Computed values

* Cu(110) surface carrying 2.8 adsorbed iodine atoms per nm², with no termination before adsorption, 0.72 nm^2 surface supercell: rev-vdW-DF2//r2SCAN+rVV10 (remark: r2SCAN+rVV10 missed its lab check on level shifts) E$_{vac}$ − E$_{F}$ 4.59 eV, change in surface work function compared with the surface before modification -0.13 eV